{"formula": "α-cristobalite SiO2(101) slab bearing 4.9 single silanols (≡Si-OH) per square nanometer of surface", "case": "loss peak (mostly the O-H stretch of hydrogen-bonded OH bonded to Si) in the infrared difference spectrum (after less before, reacting groups only, field normal to the surface, 20 cm-1 line width) of the step Zr-O-H* + Hf(NMe2)4 → Zr-O-Hf(NMe2)3* + HNMe2 (earlier: ZrCl4 binds at O-H and loses Cl as HCl, then H2O replaces the grafted group's Cl with OH, releasing HCl (three times)), cell area 1.6 nm²", "xc": "r2SCAN+rVV10", "remark": "not checked against measurements; the product may have lower forms", "infrared intensity lost (per cell, as that of one line of the same height) [km/mol]": 250}
{"formula": "gaseous Nb(O)HEt2", "case": "name: diethylhydridooxoniobium", "xc": "binary-encounter-Bethe (BEB) theory on G0W0 levels//ωB97X-D3(BJ)", "remark": "not checked against measurements", "total electron-impact ionization cross section at 10 eV [Å²]": 0.225, "total electron-impact ionization cross section at 12 eV [Å²]": 1.10, "total electron-impact ionization cross section at 15 eV [Å²]": 3.30, "total electron-impact ionization cross section at 20 eV [Å²]": 7.71, "total electron-impact ionization cross section at 30 eV [Å²]": 13.8, "total electron-impact ionization cross section at 50 eV [Å²]": 18.6}